Calculated properties

[PBEsol ΔSCF on r2SCAN+rVV10 geometries] bare, unpassivated (110) GaAs, surface As atom (bonded to 3 Ga, and to Zr of the adsorbate; 0.2 Å below the adsorbate-free surface's top heavy atom; one of 2 alike) beside intact adsorbed ZrCl4, coverage 0.74 per nm² (remark: its lab check passed, but had no case like this): binding energy offset of the arsenic 3d5/2 photoemission peak from the substrate's own peak = -0.11 eV